Relaxed structures from a DFT study of these cases:
- Mo(CO)6 adsorbed on a full inhibitor layer of octylphosphonic acid (bound by OctPO3H2 → OctPO3H2*; 4.5 per nm²) on amorphous Al2O3 with 7.2 OH per nm²
- the reaction [C8H19O3P]* + Mo(CO)6 → [C8H19O3P]Mo(CO)5* + CO at a full inhibitor layer of octylphosphonic acid (bound by OctPO3H2 → OctPO3H2*; 4.5 per nm²) on amorphous Al2O3 with 7.2 OH per nm²
- the reaction Mo(CO)6 → Mo(CO)5* + CO at a full inhibitor layer of octylphosphonic acid (bound by OctPO3H2 → OctPO3H2*; 4.5 per nm²) on amorphous Al2O3 with 7.2 OH per nm²
- Mo(CO)6 adsorbed on a full inhibitor layer of octylphosphonic acid (bound by OctPO3H2 → OctPO3H2*; 4.5 per nm²), less one molecule per cell, on amorphous Al2O3 with 7.2 OH per nm²
- the reaction [C8H18O3P]* + Mo(CO)6 → [C8H18O3P]Mo(CO)5* + CO at a full inhibitor layer of octylphosphonic acid (bound by OctPO3H2 → OctPO3H2*; 4.5 per nm²), less one molecule per cell, on amorphous Al2O3 with 7.2 OH per nm²
- the reaction Mo(CO)6 → Mo(CO)5* + CO at a full inhibitor layer of octylphosphonic acid (bound by OctPO3H2 → OctPO3H2*; 4.5 per nm²), less one molecule per cell, on amorphous Al2O3 with 7.2 OH per nm²

They can include metastable forms and reference structures, such as a clean host or a free molecule. Learned potentials proposed many of the starting structures, and made any amorphous part.

A slab (Al36C38H90MoO79P4), relaxed in r2SCAN+rVV10 with the first 52 atoms held:
248
Lattice="10.3634 0 0 -0.0736 10.699 0 0 0 37.5" pbc="T T F"
H 0.559 4.656 6
H 9.607 0.713 6.199
H 5.632 10.403 6.731
O 0.467 5.129 6.829
O 9.748 10.666 6.761
H 9.216 6.821 7.071
O 5.081 10.394 7.52
H 5.85 3.325 7.611
H 1.074 0.032 7.696
O 8.667 6.339 7.703
O 9.895 2.857 7.856
O 7.309 9.059 7.923
O 7.394 1.112 8.008
O 5.21 2.731 8.013
O 2.407 3.369 8.13
Al 9.449 4.684 8.081
Al 1.776 5.05 8.104
O 2.843 6.349 8.106
Al 8.641 10.293 8.097
O 1.708 0.529 8.281
Al 1.059 2.227 8.485
Al 5.694 1.061 8.626
O 7.882 4.029 8.639
O 9.609 8.793 8.656
Al 5.698 9.097 8.78
Al 8.473 2.212 8.85
Al 8.071 7.672 8.858
O 3.776 9.044 9.201
Al 3.864 3.176 9.336
O 0.419 4.942 9.326
O 9.387 0.712 9.424
Al 3.141 7.388 9.432
O 4.031 1.361 9.509
O 6.329 7.542 9.528
Al 2.936 10.63 9.5
O 5.972 10.427 9.972
Al 6.879 4.149 10.114
O 0.801 2.328 10.245
O 5.134 4.168 10.174
Al 10.305 8.272 10.16
O 1.593 7.613 10.329
O 9.011 7.104 10.36
O 7.605 2.534 10.503
O 2.728 4.054 10.619
Al 0.226 0.58 10.739
O 4.096 6.629 10.674
Al 0.954 4.024 10.782
O 1.936 10.629 10.955
O 7.274 5.504 11.122
Al 5.875 6.843 11.183
O 9.971 9.604 11.252
Al 4.009 4.947 11.604
Al 5.955 10.127 11.636
Al 8.886 5.924 11.695
O 9.987 4.51 11.887
Al 8.073 1.835 12.105
Al 2.033 7.192 12.086
O 6.414 8.467 12.199
O 9.779 1.267 12.293
O 4.431 10.536 12.456
O 6.918 0.581 12.604
O 5.263 5.97 12.599
O 0.301 7.419 12.622
Al 2.615 10.348 12.632
O 4.612 3.551 12.699
O 2.518 5.604 12.698
Al 10.136 9.118 12.88
O 2.804 8.517 12.987
O 7.766 3.188 13.213
O 2.408 1.444 13.258
O 8.568 5.958 13.493
O 0.972 10.191 13.47
Al 0.635 1.226 13.688
Al 3.607 2.584 13.732
Al 6.093 3.407 13.759
Al 9.417 4.278 13.797
Al 7.128 8.527 13.87
Al 5.341 0.251 13.986
O 8.868 8.65 13.958
O 0.149 2.867 14.192
Al 5.189 6.185 14.291
Al 9.971 6.929 14.311
O 0.457 5.369 14.402
O 5.152 1.931 14.459
Al 2.208 5.44 14.593
O 2.853 3.734 14.848
O 3.603 6.675 14.82
O 6.523 7.209 14.839
Al 2.903 8.346 14.838
O 6.487 9.939 14.822
H 0.725 3.226 14.88
O 6.035 4.743 14.897
O 3.768 10.064 14.867
O 1.089 7.89 15.087
O 0.365 0.773 15.51
O 8.595 4.286 15.506
Al 7.539 5.757 15.474
H 9.71 0.993 15.743
H 0.46 10.542 15.704
O 8.369 1.352 15.842
H 2.876 3.48 15.831
H 3.685 10.388 15.787
O 9.037 6.889 15.928
H 1.091 7.627 16.02
Al 7.341 0.025 16.187
H 8.786 7.799 16.151
O 1.928 5.589 16.495
Al 8.39 2.946 16.589
O 2.924 8.423 16.684
O 8.235 9.529 17.124
O 6.944 5.806 17.219
O 6.127 0.69 17.284
H 6.28 3.78 17.347
H 6.262 1.736 17.426
O 2.789 3.394 17.402
H 5.198 0.331 17.545
O 6.85 3.011 17.461
P 2.578 4.875 17.664
H 9.317 6.463 17.698
H 8.896 10.124 17.712
O 9.711 2.808 17.767
H 7.695 8.912 17.758
O 3.817 10.502 17.765
O 4.025 5.461 17.957
P 3.301 9.108 17.991
H 4.059 6.434 18.058
H 1.92 2.39 18.218
O 9.785 0.31 18.394
P 7.355 6.522 18.496
H 1.078 9.615 18.524
O 8.943 6.485 18.609
O 6.884 7.972 18.555
H 5.319 8.228 18.621
P 10.202 1.713 18.74
O 4.321 8.157 18.751
O 1.39 1.815 18.863
H 0.977 6.062 18.926
C 1.863 9.054 19.04
C 1.576 5.171 19.123
H 1.54 8.008 19.072
H 0.857 4.352 19.185
H 7.521 2.279 19.734
H 5.689 5.427 19.716
H 7.226 4.59 19.768
C 6.76 5.575 19.887
C 9.577 2.122 20.374
C 2.332 5.345 20.437
H 2.959 6.242 20.373
H 2.311 10.657 20.398
H 7.928 0.735 20.454
C 8.091 1.815 20.547
H 9.767 3.189 20.538
C 2.031 9.601 20.454
H 3.013 4.504 20.608
H 10.279 9.898 20.666
H 2.847 9.077 20.967
H 10.179 1.576 21.107
H 5.553 2.701 21.195
H 6.537 8.252 21.179
C 0.733 9.447 21.241
H 0.509 6.106 21.277
C 7.012 6.137 21.288
H 5.138 7.205 21.293
H 0.485 8.381 21.326
H 8.076 6.367 21.423
C 1.359 5.49 21.602
C 6.16 7.348 21.667
H 5.767 1.106 21.887
C 7.554 2.312 21.883
H 0.936 4.509 21.853
C 6.044 2.16 22.015
H 7.824 3.368 22.01
H 6.79 5.332 21.995
H 1.135 0.424 22.554
H 2.396 7.096 22.578
C 0.782 10.063 22.63
H 8.051 1.778 22.705
H 3.485 2.962 22.686
C 1.969 6.119 22.844
H 9.021 10.389 22.787
H 4.339 8.768 23.135
H 2.807 5.508 23.203
C 6.111 7.539 23.177
H 1.581 9.589 23.216
C 5.514 2.67 23.348
H 5.832 9.672 23.33
C 9.826 9.939 23.383
H 3.762 1.426 23.485
C 4.013 2.493 23.527
H 5.765 3.734 23.454
H 9.565 8.878 23.486
H 5.672 6.637 23.628
H 0.093 6.872 23.559
H 7.133 7.606 23.575
C 5.316 8.753 23.638
C 0.945 6.303 23.954
H 6.038 2.155 24.166
H 1.431 3.174 24.204
H 0.541 5.325 24.242
O 8.059 5.041 24.504
H 10.147 0.957 24.652
C 3.503 3.087 24.834
H 3.706 4.165 24.84
C 9.874 10.583 24.76
H 1.89 7.987 24.908
H 7.842 0.192 25.113
C 2.021 2.832 25.06
C 5.108 8.76 25.146
H 1.832 1.764 25.182
C 1.493 7.002 25.188
H 3.376 10.034 25.216
H 0.369 10.173 25.312
H 4.973 0.19 25.36
H 4.552 7.858 25.431
C 7.722 4.99 25.593
H 2.342 6.432 25.582
H 6.083 8.688 25.645
H 8.362 9.327 25.63
C 8.618 10.392 25.598
H 4.074 2.663 25.668
C 4.372 9.982 25.676
H 9.961 7.736 25.883
H 1.65 3.343 25.952
C 0.449 7.172 26.283
H 0.059 6.183 26.552
C 8.874 0.217 27.016
H 9.111 1.285 27.007
O 6.148 1.875 27.099
O 4.165 5.74 27.199
C 4.246 9.96 27.192
C 6.567 2.923 27.271
C 5.262 5.432 27.287
H 1.363 8.864 27.278
C 0.995 7.864 27.523
H 3.736 9.053 27.525
H 9.629 10.402 27.51
H 3.759 0.119 27.568
H 7.982 0.072 27.624
Mo 7.203 4.844 27.582
H 5.233 9.977 27.661
C 7.68 6.823 27.874
H 1.831 7.301 27.945
C 9.122 4.221 27.987
O 7.881 7.933 28.048
O 10.178 3.865 28.234
H 0.236 7.973 28.299
C 6.794 4.653 29.583
O 6.579 4.538 30.697

A slab (Al36C32H90O73P4), relaxed in r2SCAN+rVV10 with the first 52 atoms held:
235
Lattice="10.3634 0 0 -0.0736 10.699 0 0 0 37.5" pbc="T T F"
H 0.559 4.656 6
H 9.607 0.713 6.199
H 5.632 10.403 6.731
O 0.467 5.129 6.829
O 9.748 10.666 6.761
H 9.216 6.821 7.071
O 5.081 10.394 7.52
H 5.85 3.325 7.611
H 1.074 0.032 7.696
O 8.667 6.339 7.703
O 9.895 2.857 7.856
O 7.309 9.059 7.923
O 7.394 1.112 8.008
O 5.21 2.731 8.013
O 2.407 3.369 8.13
Al 9.449 4.684 8.081
Al 1.776 5.05 8.104
O 2.843 6.349 8.106
Al 8.641 10.293 8.097
O 1.708 0.529 8.281
Al 1.059 2.227 8.485
Al 5.694 1.061 8.626
O 7.882 4.029 8.639
O 9.609 8.793 8.656
Al 8.473 2.212 8.85
Al 5.698 9.097 8.78
Al 8.071 7.672 8.858
O 3.776 9.044 9.201
Al 3.864 3.176 9.336
O 0.419 4.942 9.326
O 9.387 0.712 9.424
Al 3.141 7.388 9.432
O 4.031 1.361 9.509
O 6.329 7.542 9.528
Al 2.936 10.63 9.5
O 5.972 10.427 9.972
Al 6.879 4.149 10.114
O 0.801 2.328 10.245
O 5.134 4.168 10.174
Al 10.305 8.272 10.16
O 1.593 7.613 10.329
O 9.011 7.104 10.36
O 7.605 2.534 10.503
O 2.728 4.054 10.619
Al 0.226 0.58 10.739
O 4.096 6.629 10.674
Al 0.954 4.024 10.782
O 1.936 10.629 10.955
O 7.274 5.504 11.122
Al 5.875 6.843 11.183
O 9.971 9.604 11.252
Al 4.009 4.947 11.604
Al 5.963 10.128 11.634
Al 8.88 5.926 11.696
O 9.987 4.518 11.889
Al 8.075 1.835 12.103
Al 2.037 7.194 12.089
O 6.419 8.467 12.201
O 9.781 1.269 12.293
O 4.433 10.539 12.437
O 6.927 0.578 12.603
O 5.263 5.968 12.593
O 0.317 7.442 12.65
Al 2.621 10.341 12.648
O 4.605 3.553 12.707
O 2.511 5.596 12.691
Al 10.132 9.134 12.881
O 2.823 8.503 12.995
O 7.767 3.191 13.206
O 2.405 1.455 13.256
O 8.569 5.977 13.494
O 0.976 10.194 13.472
Al 0.635 1.232 13.684
Al 3.601 2.589 13.745
Al 6.095 3.397 13.753
Al 9.423 4.292 13.79
Al 7.126 8.535 13.875
Al 5.311 0.243 13.981
O 8.87 8.665 13.971
O 0.158 2.881 14.186
Al 5.196 6.169 14.283
Al 9.978 6.957 14.328
O 0.455 5.394 14.39
O 5.147 1.925 14.458
Al 2.201 5.429 14.577
O 3.603 6.633 14.816
O 6.516 7.21 14.834
Al 2.953 8.333 14.85
O 6.459 9.942 14.823
O 3.71 10.085 14.822
H 0.711 3.22 14.902
O 2.856 3.736 14.878
O 6.044 4.736 14.886
O 1.145 7.926 15.171
O 0.329 0.773 15.493
O 8.602 4.3 15.492
Al 7.545 5.764 15.456
H 9.677 1.003 15.728
H 0.417 10.54 15.682
H 3.601 10.453 15.74
O 8.343 1.381 15.836
H 2.929 3.525 15.865
O 9.035 6.903 15.937
H 1.161 7.521 16.055
Al 7.306 0.059 16.177
H 8.789 7.813 16.164
O 1.846 5.608 16.487
Al 8.387 2.971 16.581
O 3.291 8.311 16.713
O 8.228 9.577 17.096
O 6.926 5.766 17.197
O 6.076 0.723 17.269
H 5.094 0.46 17.383
H 6.251 1.776 17.415
H 6.296 3.801 17.367
H 3.855 6.642 17.429
O 3.612 10.697 17.417
O 6.85 3.018 17.464
O 2.886 3.515 17.471
O 9.728 2.888 17.742
P 2.551 4.98 17.677
H 7.671 8.928 17.705
H 8.875 10.16 17.681
H 9.289 6.46 17.793
O 3.902 5.79 17.915
P 3.337 9.291 17.906
H 1.945 2.464 18.222
H 1.072 9.806 18.263
O 9.772 0.398 18.358
P 7.272 6.555 18.45
O 6.828 8.012 18.387
H 1.443 8.128 18.635
H 5.313 8.52 18.649
P 10.211 1.788 18.715
O 8.849 6.488 18.67
O 1.401 1.872 18.832
C 1.785 9.157 18.779
H 0.571 4.757 18.923
O 4.391 8.774 18.946
C 1.536 5.229 19.127
H 1.341 6.304 19.172
H 5.477 5.708 19.603
H 7.529 2.349 19.719
C 6.533 5.794 19.879
H 6.919 4.775 19.975
H 7.969 0.76 20.304
C 1.803 9.494 20.27
C 9.585 2.176 20.355
H 10.04 9.805 20.415
H 2.076 10.547 20.4
C 8.102 1.831 20.495
H 2.025 3.676 20.545
C 2.098 4.765 20.472
H 9.767 3.239 20.551
H 3.162 5.014 20.553
H 0.178 8.168 20.768
H 2.578 8.903 20.769
H 6.832 7.673 20.915
C 0.451 9.22 20.922
H 10.186 1.608 21.075
H 5.477 2.301 21.2
C 6.685 6.618 21.166
H 0.251 5.373 21.392
H 4.576 6.809 21.477
C 1.327 5.435 21.605
H 1.564 6.508 21.603
H 5.954 0.708 21.745
H 7.583 6.305 21.709
C 7.522 2.171 21.862
C 6.054 1.777 21.972
H 7.633 3.246 22.057
C 5.456 6.512 22.062
H 5.293 5.467 22.357
C 0.447 9.534 22.41
H 8.099 1.658 22.643
H 8.67 9.726 22.581
H 0.685 10.595 22.56
H 3.391 2.065 22.696
H 1.256 8.978 22.905
H 1.317 3.809 23.015
C 1.589 4.872 22.993
H 9.283 8.134 22.988
H 5.766 8.425 22.978
C 9.49 9.207 23.097
H 2.662 4.919 23.217
H 3.956 0.51 23.273
C 5.449 2.057 23.34
C 5.554 7.396 23.296
C 4.006 1.589 23.471
H 3.432 7.653 23.526
H 5.505 3.132 23.555
H 10.096 5.572 23.818
H 6.413 7.086 23.903
H 1.067 6.69 24.014
H 6.057 1.564 24.111
C 0.803 5.625 24.06
C 4.296 7.386 24.151
H 1.323 1.701 24.27
H 4.104 6.365 24.508
C 9.479 9.579 24.573
H 9.617 10.663 24.678
C 3.407 1.878 24.843
H 7.341 9.595 24.799
H 2.027 0.208 24.882
C 2.013 1.293 25.014
H 3.379 2.962 25.004
H 4.533 9.355 24.99
H -0.018 9.119 25.068
H 8.097 8.071 25.213
C 4.363 8.329 25.345
C 8.212 9.157 25.301
H 0.775 4.054 25.533
C 1.022 5.121 25.478
H 4.073 1.473 25.615
H 2.239 8.533 25.572
H 2.088 5.198 25.73
H 1.599 1.503 26.002
H 5.234 8.076 25.963
C 3.105 8.293 26.201
H 9.5 5.759 26.286
H 0.408 6.958 26.407
C 0.203 5.886 26.51
H 2.943 7.269 26.555
C 8.213 9.552 26.771
H 8.303 10.635 26.886
H 3.29 10.276 27.057
H 9.056 9.095 27.296
H 7.297 9.239 27.275
C 3.157 9.244 27.388
C 0.487 5.445 27.939
H 3.993 8.998 28.048
H 2.241 9.2 27.98
H 0.279 4.38 28.069
H 1.536 5.608 28.196
H 10.242 5.994 28.66

A slab (Al36C32H90O73P4), relaxed in r2SCAN+rVV10 with the first 52 atoms held:
235
Lattice="10.3634 0 0 -0.0736 10.699 0 0 0 37.5" pbc="T T F"
H 0.559 4.656 6
H 9.607 0.713 6.199
H 5.632 10.403 6.731
O 0.467 5.129 6.829
O 9.748 10.666 6.761
H 9.216 6.821 7.071
O 5.081 10.394 7.52
H 5.85 3.325 7.611
H 1.074 0.032 7.696
O 8.667 6.339 7.703
O 9.895 2.857 7.856
O 7.309 9.059 7.923
O 7.394 1.112 8.008
O 5.21 2.731 8.013
O 2.407 3.369 8.13
Al 9.449 4.684 8.081
Al 1.776 5.05 8.104
O 2.843 6.349 8.106
Al 8.641 10.293 8.097
O 1.708 0.529 8.281
Al 1.059 2.227 8.485
Al 5.694 1.061 8.626
O 7.882 4.029 8.639
O 9.609 8.793 8.656
Al 8.473 2.212 8.85
Al 5.698 9.097 8.78
Al 8.071 7.672 8.858
O 3.776 9.044 9.201
Al 3.864 3.176 9.336
O 0.419 4.942 9.326
O 9.387 0.712 9.424
Al 3.141 7.388 9.432
O 4.031 1.361 9.509
O 6.329 7.542 9.528
Al 2.936 10.63 9.5
O 5.972 10.427 9.972
Al 6.879 4.149 10.114
O 0.801 2.328 10.245
O 5.134 4.168 10.174
Al 10.305 8.272 10.16
O 1.593 7.613 10.329
O 9.011 7.104 10.36
O 7.605 2.534 10.503
O 2.728 4.054 10.619
Al 0.226 0.58 10.739
O 4.096 6.629 10.674
Al 0.954 4.024 10.782
O 1.936 10.629 10.955
O 7.274 5.504 11.122
Al 5.875 6.843 11.183
O 9.971 9.604 11.252
Al 4.009 4.947 11.604
Al 5.952 10.121 11.632
Al 8.892 5.92 11.705
O 10.007 4.515 11.914
Al 8.063 1.835 12.107
Al 2.034 7.184 12.082
O 6.402 8.463 12.202
O 9.766 1.272 12.283
O 4.433 10.561 12.427
O 6.912 0.574 12.614
O 5.265 5.966 12.596
O 0.292 7.391 12.616
Al 2.624 10.366 12.637
O 4.611 3.546 12.671
O 2.521 5.608 12.723
Al 10.143 9.105 12.876
O 2.803 8.519 12.959
O 7.757 3.183 13.223
O 2.373 1.467 13.26
O 8.573 5.919 13.524
O 0.988 10.18 13.451
Al 0.591 1.202 13.688
Al 3.585 2.601 13.711
Al 6.076 3.42 13.743
Al 9.442 4.26 13.833
Al 7.115 8.549 13.879
O 8.858 8.63 13.93
Al 5.358 0.288 13.955
O 0.168 2.86 14.228
Al 5.175 6.219 14.276
Al 9.966 6.926 14.313
O 5.133 1.956 14.447
O 0.466 5.369 14.497
Al 2.227 5.46 14.639
O 3.608 6.746 14.833
O 6.527 7.207 14.837
Al 2.863 8.405 14.804
O 6.413 9.914 14.823
O 3.695 10.138 14.78
O 2.908 3.769 14.858
O 6.013 4.763 14.892
H 0.721 3.167 14.961
O 1.061 7.888 15.048
O 0.015 0.655 15.354
Al 7.541 5.751 15.42
O 8.551 4.248 15.539
H 9.334 0.941 15.628
H 0.099 10.436 15.597
H 3.475 10.568 15.626
H 3.325 3.682 15.786
O 8.132 1.304 15.885
O 9.013 6.893 15.912
H 1.042 7.773 16.008
H 8.735 7.791 16.184
Al 7.091 10.609 16.311
Al 8.209 2.905 16.589
O 2.159 5.578 16.599
O 2.749 8.624 16.636
O 8.103 9.385 17.1
H 5.818 3.553 17.152
O 3.974 3.896 17.178
O 6.966 5.818 17.25
O 5.948 0.67 17.306
H 6.191 1.943 17.403
O 6.587 2.991 17.381
H 9.546 6.142 17.384
H 5.019 0.457 17.515
H 5.214 6.008 17.527
O 1.357 2.079 17.65
P 3.209 5.129 17.6
H 8.836 9.884 17.554
O 3.29 0.2 17.661
H 2.065 1.381 17.663
O 9.363 2.727 17.913
O 4.328 6.268 17.873
P 3.114 9.41 17.885
H 7.695 8.451 18.105
O 10.015 0.236 18.211
O 9.282 5.936 18.318
H 4.593 7.942 18.272
P 0.019 1.673 18.389
O 4.538 8.916 18.381
P 7.75 6.24 18.499
O 7.495 7.719 18.849
H 0.971 9.369 18.893
H 1.844 7.841 19.039
H 1.866 3.999 19.097
C 1.94 8.928 19.147
C 2.395 4.95 19.19
H 1.624 5.721 19.275
H 7.322 4.235 19.618
C 7.276 5.287 19.92
C 0.323 2.01 20.135
H 6.227 5.522 20.129
H 4.154 4.256 20.229
H 1.384 1.781 20.295
H 0.206 3.086 20.298
C 3.319 4.944 20.407
H 3.757 5.941 20.538
C 2.357 9.27 20.575
H 3.412 9.014 20.719
H 2.279 10.35 20.743
H 9.923 0.148 20.882
H 9.195 5.307 20.904
H 8.79 1.475 21.036
C 9.85 1.212 21.13
C 8.155 5.552 21.145
H 8.133 6.618 21.392
H 1.537 7.45 21.356
H 0.475 8.83 21.547
H 2.212 3.511 21.562
C 1.525 8.519 21.607
C 2.594 4.529 21.684
H 1.711 5.166 21.829
H 7.72 3.669 22.094
C 7.702 4.736 22.349
H 1.054 1.247 22.589
C 10.337 1.45 22.555
H 6.657 4.979 22.576
H 10.226 2.513 22.81
H 4.372 3.976 22.756
C 3.469 4.575 22.93
H 3.108 8.409 23.047
C 2.048 8.694 23.025
H 3.813 5.604 23.107
H 2.015 9.755 23.308
H 9.64 10.243 23.33
H 9.604 4.744 23.36
C 9.651 0.601 23.616
C 8.555 4.976 23.587
H 8.581 0.844 23.653
H 1.257 6.822 23.719
H 8.533 6.043 23.842
H 2.379 3.041 23.971
C 1.293 7.867 24.056
H 0.249 8.201 24.107
C 2.756 4.053 24.173
H 1.87 4.669 24.372
H 8.128 3.092 24.534
C 8.102 4.159 24.79
H 0.978 0.531 24.938
C 10.276 0.791 24.993
H 7.054 4.393 25.015
H 4.511 3.382 25.217
H 10.242 1.854 25.266
C 3.638 4.017 25.414
H 2.957 7.557 25.376
C 1.923 7.924 25.44
H 4.032 5.022 25.616
H 9.998 4.158 25.802
H 1.994 8.97 25.768
H 9.525 9.612 25.803
C 8.952 4.404 26.028
H 1.062 6.083 26.121
C 9.547 10.67 26.096
H 8.571 0.274 26.204
H 8.942 5.475 26.268
H 2.479 2.522 26.441
C 1.168 7.112 26.482
H 0.148 7.503 26.575
C 2.912 3.507 26.655
H 2.066 4.168 26.872
H 8.52 2.544 27.016
C 8.507 3.614 27.252
H 0.928 10.457 27.329
C 10.329 0.099 27.44
H 7.465 3.862 27.484
H 0.025 1.158 27.718
H 4.637 2.716 27.702
H 2.864 6.713 27.769
C 1.848 7.109 27.844
C 3.817 3.418 27.876
H 4.26 4.391 28.104
H 1.917 8.123 28.249
H 0.067 3.637 28.254
H 9.502 8.952 28.295
C 9.387 3.886 28.466
C 9.567 10.013 28.549
H 1.304 6.497 28.567
H 9.355 4.944 28.74
H 8.548 10.376 28.707
H 3.272 3.084 28.761
H 9.075 3.305 29.335
H 10.103 10.097 29.497

A slab (Al36C38H90MoO79P4), relaxed in r2SCAN+rVV10 with the first 52 atoms held:
248
Lattice="10.3634 0 0 -0.0736 10.699 0 0 0 37.5" pbc="T T F"
H 0.559 4.656 6
H 9.607 0.713 6.199
H 5.632 10.403 6.731
O 0.467 5.129 6.829
O 9.748 10.666 6.761
H 9.216 6.821 7.071
O 5.081 10.394 7.52
H 5.85 3.325 7.611
H 1.074 0.032 7.696
O 8.667 6.339 7.703
O 9.895 2.857 7.856
O 7.309 9.059 7.923
O 7.394 1.112 8.008
O 5.21 2.731 8.013
O 2.407 3.369 8.13
Al 9.449 4.684 8.081
Al 1.776 5.05 8.104
O 2.843 6.349 8.106
Al 8.641 10.293 8.097
O 1.708 0.529 8.281
Al 1.059 2.227 8.485
Al 5.694 1.061 8.626
O 7.882 4.029 8.639
O 9.609 8.793 8.656
Al 8.473 2.212 8.85
Al 5.698 9.097 8.78
Al 8.071 7.672 8.858
O 3.776 9.044 9.201
Al 3.864 3.176 9.336
O 0.419 4.942 9.326
O 9.387 0.712 9.424
Al 3.141 7.388 9.432
O 4.031 1.361 9.509
O 6.329 7.542 9.528
Al 2.936 10.63 9.5
O 5.972 10.427 9.972
Al 6.879 4.149 10.114
O 0.801 2.328 10.245
O 5.134 4.168 10.174
Al 10.305 8.272 10.16
O 1.593 7.613 10.329
O 9.011 7.104 10.36
O 7.605 2.534 10.503
O 2.728 4.054 10.619
Al 0.226 0.58 10.739
O 4.096 6.629 10.674
Al 0.954 4.024 10.782
O 1.936 10.629 10.955
O 7.274 5.504 11.122
Al 5.875 6.843 11.183
O 9.971 9.604 11.252
Al 4.009 4.947 11.604
Al 5.951 10.123 11.635
Al 8.889 5.92 11.702
O 10.003 4.513 11.909
Al 8.06 1.837 12.11
Al 2.034 7.191 12.08
O 6.396 8.473 12.219
O 9.764 1.278 12.272
O 4.444 10.581 12.44
O 6.92 0.561 12.639
O 5.259 5.969 12.599
O 0.296 7.399 12.617
Al 2.634 10.375 12.636
O 4.612 3.541 12.674
O 2.521 5.613 12.722
Al 10.146 9.112 12.877
O 2.812 8.525 12.95
O 7.741 3.19 13.206
O 2.371 1.476 13.258
O 1.001 10.182 13.442
O 8.562 5.929 13.508
Al 0.586 1.205 13.676
Al 3.588 2.598 13.714
Al 6.073 3.428 13.758
Al 9.433 4.263 13.827
Al 7.109 8.569 13.903
O 8.853 8.637 13.922
Al 5.395 0.298 13.968
O 0.158 2.859 14.227
Al 5.154 6.233 14.28
Al 9.952 6.929 14.307
O 5.13 1.958 14.471
O 0.455 5.376 14.475
Al 2.207 5.472 14.622
O 2.924 3.794 14.848
O 3.581 6.767 14.835
O 6.511 7.216 14.836
Al 2.842 8.422 14.794
O 3.699 10.141 14.77
O 5.976 4.77 14.9
O 6.42 9.933 14.909
H 0.622 3.113 15.037
O 1.051 7.904 15.053
O 10.275 0.62 15.268
Al 7.531 5.754 15.402
H 9.248 0.962 15.546
O 8.527 4.254 15.494
H -0.023 10.403 15.523
H 3.456 10.581 15.599
O 8.082 1.352 15.848
H 3.186 3.631 15.798
O 9.008 6.88 15.902
H 1.009 7.794 16.012
H 8.79 7.794 16.175
Al 7.213 10.601 16.37
Al 8.264 2.929 16.607
O 2.088 5.589 16.581
O 2.722 8.721 16.642
O 8.397 9.424 16.963
O 1.641 1.843 17.167
O 6.947 5.753 17.204
H 6.018 3.422 17.309
H 2.347 2.491 17.423
O 3.537 3.679 17.417
H 5.292 5.678 17.366
H 9.56 5.962 17.439
H 9.109 9.943 17.434
O 9.727 2.812 17.583
O 6.803 2.949 17.602
P 3.081 5.109 17.623
O 4.397 6.033 17.604
O 3.828 0.027 17.825
H 4.879 0.17 17.807
O 6.275 0.401 17.779
H 6.364 1.418 17.767
H 7.919 8.464 17.89
P 3.285 9.257 17.939
O 10.204 0.365 18.137
P 0.366 1.764 18.109
H 4.543 7.509 18.058
O 9.22 5.814 18.35
O 4.575 8.468 18.339
P 7.709 6.251 18.439
O 7.55 7.771 18.591
H 1.394 8.265 18.92
C 2.037 9.103 19.211
H 1.391 9.982 19.153
C 2.437 5.42 19.258
H 2.078 6.45 19.293
H 1.548 4.797 19.371
H 1.949 2.617 19.69
C 0.896 2.334 19.757
H 6.872 4.52 19.773
C 7.095 5.572 19.948
H 0.324 3.241 19.956
C 7.776 1.965 20.085
H 4.112 4.316 20.081
H 6.155 6.088 20.149
Mo 6.73 0.241 20.228
O 8.412 2.906 20.245
C 8.367 9.827 20.188
O 9.266 9.136 20.349
C 3.467 5.155 20.364
C 4.976 1.244 20.541
H 4.118 6.029 20.459
H 3.381 8.085 20.539
H 10.268 0.631 20.632
C 2.637 8.88 20.598
C 5.906 9.144 20.832
C 0.7 1.323 20.896
O 4.023 1.802 20.857
H 9.02 5.279 20.878
H 3.19 9.776 20.903
H 1.607 0.72 20.985
C 8.071 5.766 21.115
H 8.285 6.832 21.241
H 1.108 7.595 21.407
O 5.67 8.152 21.364
H 2.233 3.93 21.586
C 2.821 4.842 21.704
C 1.646 8.508 21.693
H 0.885 9.281 21.807
H 2.109 5.631 21.972
C 7.089 0.509 22.109
C 0.382 1.93 22.262
H 9.742 2.369 22.251
H 7.225 4.152 22.257
C 7.512 5.2 22.41
H 1.067 2.75 22.487
H 4.631 3.989 22.499
H 6.594 5.736 22.673
C 3.818 4.643 22.838
H 3.235 7.631 22.847
C 2.382 8.302 23.01
H 4.286 5.601 23.096
H 10.173 0.057 23.165
O 7.334 0.718 23.222
H 9.427 4.768 23.294
H 2.818 9.26 23.32
H 1.5 0.482 23.375
C 0.483 0.898 23.376
C 8.498 5.286 23.565
H 8.771 6.336 23.734
H 2.784 3.038 23.811
H 1.12 6.775 23.855
C 3.171 4.031 24.074
C 1.531 7.751 24.144
H 0.667 8.406 24.314
H 2.297 4.63 24.365
H 7.706 3.632 24.689
C 0.181 1.447 24.763
H 9.489 1.74 24.824
H 0.766 2.36 24.928
C 7.943 4.692 24.852
C 5.149 9.942 24.88
O 4.661 0.215 24.984
H 4.983 3.297 24.972
H 6.993 5.182 25.096
H 3.242 7.029 25.225
C 4.105 3.886 25.265
C 2.33 7.605 25.433
H 4.487 4.873 25.56
H 10.205 10.23 25.715
H 1.559 0.138 25.758
H 9.852 4.348 25.778
H 2.67 8.596 25.761
C 0.508 0.443 25.861
C 8.897 4.83 26.027
H 3.037 2.25 26.151
H 1.23 5.95 26.239
H 9.125 5.891 26.181
C 3.43 3.225 26.461
C 1.568 6.938 26.568
H 2.56 3.824 26.759
H 0.659 7.513 26.78
H 8.17 3.17 27.18
C 0.284 0.969 27.271
C 8.365 4.239 27.325
H 9.587 1.213 27.405
H 0.831 1.911 27.391
H 5.228 2.433 27.375
C 4.364 3.045 27.648
H 7.396 4.695 27.559
H 3.307 6.22 27.64
C 2.4 6.799 27.834
H 4.744 4.009 27.999
H 2.708 7.778 28.211
H 0.114 9.733 28.249
H 1.721 10.458 28.242
H 10.299 3.995 28.272
C 0.655 10.679 28.34
H 3.861 2.561 28.487
C 9.325 4.44 28.489
H 1.847 6.294 28.628
H 9.486 5.504 28.68
H 0.558 0.365 29.347
H 8.95 3.988 29.409
